According to r²SCAN, Sc11Cu12YSr12Se36 [C2/m] has a formation energy of -1.7 eV per atom.
According to r²SCANh, Ba7MgSn12O32 [Cm] has a formation energy of -2.2 eV per atom.
At the rev-vdW-DF2 level, BiAsSe3 [Pnma] shows a formation energy of -0.2 eV per atom.
At the r²SCAN level, Pb5Hf2Ti3O15 [Pmm2] shows a formation energy of -2.6 eV per atom.